Calculated properties

At the r2SCAN on r2SCAN+rVV10 geometries level, an F atom (in ClF, which has no bond to the surface; bonded to Cl) of reacted ClF3 (split into ClF (with no bond to the surface) and 2 × F (on Si)) on H/Si(111) (1 ML, one H on each top Si) (surface coverage 0.87 nm⁻²) (remark: other products may be lower) shows a Bader charge on F in the ground state of -0.43 e.
According to CCSD(T)//ωB97X-D3(BJ), gaseous ZrCl(NH2)2 (name: diamidochlorozirconium) (remark: not checked against measurements) has a vertical ionisation energy (VIE) of 6.55 eV, an adiabatic ionization energy of 6.48 eV, a vertical electron affinity (VEA) of 0.50 eV, an adiabatic electron affinity EA_ad of 0.64 eV and a first VDE of the corresponding monoanion of 0.75 eV.
At the PBE0-D3(BJ)/SMD//B3LYP-D4 level, hydrolytic cleavage of the silicon–carbon bond in Si(OH)$_3$-CH$_2$CH$_2$SiH$_3$ (a molecular model for SiC or SiCO) by H$_3$O⁺ in aqueous acid (3 extra explicit H2O, [etchant] = 1 M, direct, adduct-free alternative to the lowest pathway found) (remark: this method missed its lab check; probably too high, as the hydronium must stay beside the bond) shows a ΔG‡ at 25 °C (maximum rise in G from the reactants or any prior minimum) of 207.1 kJ mol⁻¹.
According to PBE0-D3(BJ)//ωB97X-D3(BJ), the gas-phase dissociative electron attachment e⁻ + BCl3(thf) → BCl2(thf)⁻ (rearranged) + Cl (thf: tetrahydrofuran) (remark: not checked against measurements) has a thermochemical threshold at 0 K of 3.50 eV.